Computed values

Crystal & Symmetry & Functional & Remark & ΔE$_{mix}$ vs. C2/m Sr$_6$S$_5$Se and C2/m Sr$_6$Te$_5$Se [meV per atom] \\
\hline
Sr$_6$Te$_3$S$_2$Se & No. 5 & BLYP & doubtful: it includes the strain energy of another functional's geometry & 36.34 \\